First-principles data

With optB88-vdW, we obtain for Cu$_{8}$Fe (I4/mmm, tetragonal) (remark: not the ground state; doubtful: it includes the strain energy of another functional's geometry) an E$_{f}$ of 0.09 eV/atom.
With HISS, we obtain for a sheet of In2SiS3 (P-1) (2 layers) an E$_{vac}$ − E$_{VBM}$ of 5.39 eV.
Calculations on Nb$_{2}$S (100) (P4/nmm, tetragonal) (5.0 Å film) with DFT (r2SCAN) yield a mean density of states in a window of roughly ±0.2 eV centred on E$_{F}$ of 0.704 states/eV per atom.
Calculations on α-AlNaH$_{4}$ with evGW0@PBEsol yield a calculated VBM–CBM gap of 7.17 eV.
Calculations on OsThSi$_{3}$ (I4mm, tetragonal) with r2SCAN+D3(BJ) yield a mean density of states in a window of roughly ±0.4 eV centred on E$_{F}$ of 0.332 states/eV per atom.
Calculations on Pt substituting for Se (site 2 of 2) in GaSe (P-6m2) (25% Pt) with hybrid DFT (HSE06) yield a calculated HOMO-LUMO gap of 0.000 eV.
Calculations on the (11-20) surface of BaNiCu2 (R3m) (4.2 Å film) with hybrid DFT (HSE06) (remark: doubtful: it includes the strain energy of another functional's geometry) yield a surface formation energy of 0.81 J m-2.
Calculations on the O$_\text{N}$ defect (site 2 of 4) in GaSc$_{5}$N$_{6}$ (Pmmm, orthorhombic) (1 in 24) with hybrid DFT (HSE06) yield a substitution energy of -2.88 eV.
With TM, we obtain for Sc2CuAuGa2 (Pmc21) (remark: doubtful: it includes the strain energy of another functional's geometry) an E$_{f}$ of -0.63 eV/atom.
Calculations on the neutral V$_\text{Ta}$ defect (site 1 of 2) in a sheet of MoW$_{2}$Ta$_{2}$S$_{10}$ (30-atom cell) with DFT (LDA) yield a work function of 6.02 eV.
Calculations on ordered GaP$_{0.6}$As$_{0.4}$ (Cm, monoclinic) with MACE-MPA-0 (machine-learned potential) yield a G$_{Hill}$ of 41.51 GPa, a VRH Young's modulus of 105.5 GPa, a Hill-averaged Poisson ratio of 0.271, an empirical Vickers hardness estimate of 6.268 GPa, a v$_{L}$ (polycrystal) of 5.429 km/s and a polycrystalline shear wave velocity of 3.043 km/s.
With DFT (LDA), we obtain for Sr2Ca2SiGe (Imma) (remark: doubtful: the gap is so narrow that the bands may be inverted) an average electron effective mass of 0.32 mₑ.
With DFT (r2SCAN), we obtain for a neutral K vacancy in K2MgSnTe4 (I-42m) (32-atom cell) an average outward displacement of the defect's nearest neighbors of -0.056 angstrom and a greatest distance moved by any host atom of 0.428 angstrom.
Calculations on the neutral Ag$_\text{Ba}$ defect in AgBaO$_{2}$ (P4/mmm, tetragonal) (32-atom cell) with mBEEF yield a mean density of states in a window of roughly ±0.4 eV centred on E$_{F}$ of 0.258 states/eV per atom.
With optB88-vdW, we obtain for BaSc2S3 (P-3m1) a volume per atom of 21.7 Å3/atom.
With hybrid DFT (HSE06), we obtain for Bi$_{2}$ZnF$_{8}$ (C2/m, monoclinic) a shortest interatomic distance d$_{min}$ of 2.004 angstrom.